harmonic transition-state theory on optB88-vdW//rev-vdW-DF2 run on reaction Mo((CH3)3CN)2(N(CH3)2)2* → Mo((CH3)3CN)2(CH3NCH2)(N(CH3)2)* + H* on Si-terminated tetragonal MoSi2(112) precovered with 19.4 Mo per nm², simulation cell of 1.65 nm² in the surface plane (remark: the same calculation in rev-vdW-DF2 missed its lab check on clean surfaces' barriers; an adsorbed state may be short-lived; only an estimate, as no saddle converged; may be too fast, as any rise to the separated fragments isn't counted) finished: log10(k_f/s⁻¹) at 200 °C = 10.4, log10(k_f/s⁻¹) at 300 °C = 11.0, log10(k_f/s⁻¹) at 400 °C = 11.3
r2SCAN meta-GGA run on ZnO (zinc oxide) (space group P63mc), B4 phase, fixed isotropic pressure 8 GPa, tensile axis [0001], all other stresses relaxed, hydrostatic state as the reference for stress and strain finished: volume strain ε_V in tension at ε = 1% = 0.2 %, volume strain ε_V in tension at ε = 2.5% = 0.6 %, volume strain ε_V in tension at ε = 5% = 1.1 %, volume strain ε_V in tension at ε = 7.5% = 1.7 %, volume strain ε_V in tension at ε = 10% = 2.3 %, volume strain ε_V in tension at ε = 12.5% = 2.9 %
r2SCAN+rVV10 run on ZnEt2 adsorbed on hydroxylated tetragonal SrTiO3(001), SrO-ended, with 3.3 OH that bridge two Sr and 3.3 lattice OH per nm², molecular adsorption, coverage 0.83 nm⁻² (remark: not checked against measurements; the real surface's reconstruction is left out; the surface is metastable, as it has a lower form; a bond of the surface opens) finished: energy of adsorption, negative when adsorption is favorable = -1.82 eV
ωB97M-V//r2SCAN+rVV10 run on δ-ZnCl2 cut to expose its (100) plane, reaction Zn* + 2 Cl* + 2 pyridine(g) → Zn vacancy + ZnCl2(py)2(g) (py = pyridine) at a top Zn atom (originally bonded to 4 Cl), lateral cell area of 1.82 nm² (remark: not checked against measurements) finished: overall reaction energy per atom removed = 0.41 eV
r2SCAN meta-GGA run on theta-alumina (space group C2/m), H interstitial defect paired with Hf incorporated on the Al sublattice, charge -2, Cs symmetry, local vibrational mode: the 2nd highest of 3 finished: fractional contribution of the defect's hydrogen atom to the kinetic energy of the mode = 0.97
HSE06 hybrid DFT run on near-interface V_O, SiO2 on Si-strained Si0.75Ge0.25(001), 2.0 Å into the amorphous SiO2 from interface 1, total charge +1, reaction: among the atoms of Si-H-Si, a step that breaks Si-H and forms Si-Si and O-H (remark: one path at one site in one model; a more direct path may be much lower; the products have a lower arrangement; not checked against measurements) finished: reverse energy barrier = 1.75 eV
rev-vdW-DF2 run on formation of SiClN(CH3)2* and Cl* from adsorbed SiCl2N(CH3)2 on (010)-oriented ScSi with Sc/Si surface termination (Miller indices for c < a < b) (remark: not checked against measurements) finished: reaction energy at infinite separation of the adsorbed species = -0.50 eV
HSE06 hybrid DFT run on wurtzite GaN (space group P63mc), Mn on Ga's site next to interstitial N, charge -1, spin 2, about Cs symmetry, nucleus: Mn with 5 N at 1.92 to 2.12 Å, part of the defect and with the most spin (remark: transition-metal guests' couplings missed their lab check; the orbital term is left out, and may be large) finished: isotropic ⁵⁵Mn HFC a_iso = -106 MHz, uniaxial hyperfine parameter b of manganese-55 (defined by A∥ = a + 2b) = 20.7 MHz
r2SCAN meta-GGA run on amorphous mixed oxide of indium, gallium and zinc in the atomic proportions 2:1:2, O atom (bonded to 1 In and 2 Zn at 1.91 to 2.07 Å), defect-free, melt-quenched sample 7 (remark: such values missed their lab check; a learned potential made the glass) finished: electric quadrupole coupling constant C_Q of the O-17 nucleus = 4.97 MHz, quadrupolar asymmetry = 0.53
r2SCAN meta-GGA run on regular Si atom (as a self-trapping site) near the interface of SiO2 on Si(001) (model 2), 4-coordinated site (all O) in amorphous SiO2, 4.9 Å away from interface 2 (remark: one site in one model; shallow levels aren't counted) finished: single stable charge state over the full range of E_F in the Si gap = 0.00 e
G0W0@ωB97X-D3(BJ)//ωB97X-D3(BJ) run on gaseous PhCF3, name: trifluoromethylbenzene finished: binding energy of the occupied level numbered 7 from the HOMO, degenerate sets counted once = 15.1 eV, binding energy of the occupied level numbered 8 from the HOMO, degenerate sets counted once = 15.4 eV, binding energy of the occupied level numbered 9 from the HOMO, degenerate sets counted once = 15.5 eV, binding energy of the occupied level numbered 10 from the HOMO, degenerate sets counted once = 16.0 eV, binding energy of the occupied level numbered 11 from the HOMO, degenerate sets counted once = 16.0 eV, binding energy of the occupied level numbered 12 from the HOMO, degenerate sets counted once = 16.5 eV
LAK on r2SCAN geometries run on P-4m2 phase of Si3Ge with thallium substituted for 2.08% of its silicon atoms (7.5×10²⁰ dopants per cm³), ordered alloy, charge-neutral dopants repeated periodically, Si_2Ge_2-coordinated site, cell at the pristine-host r2SCAN lattice, site symmetry mm2 (C2v), spin-orbit omitted (remark: not checked against measurements; another form is close in energy, and other methods may prefer it) finished: valence band maximum relative to the Fermi level in the undoped crystal with the same hole density and a uniform neutralising background = 0.278 eV